Simulation summary

thermal ALD of PtSi on Si-terminated PtSi(011) (axes b < a < c) from Pt(PF3)4, then SiHCl3, then H2, doses: 10 Pa for 2 s then 100 Pa for 10 s then 100 Pa for 10 s, with 5 s purges by a mean-field microkinetic model on optB88-vdW//rev-vdW-DF2 (worse than guessing on published processes) (remark: this model missed its lab check; growth from the precursor alone may be false; saturation is unsure, as dense layers rebuild the surface; self-limited growth, off the film's composition, with solid Pt5P2 favoured; not yet steady) => net Pt growth per cycle (200 °C) 0.28 atoms/nm², net Si growth per cycle (200 °C) 0.00 atoms/nm²